crystal; space group; theory; energy of mixing from MoIn3 and NbIn3 in the I4/mmm structure [meV/atom]; Poisson's ratio (Hill average); longitudinal speed of sound in a polycrystal [km/s]; transverse speed of sound in a polycrystal [km/s]; elastic Debye temperature [K]
NbMo2In9; Fmmm; PBEsol; 3.252; 0.305; 4.325; 2.290; 281.4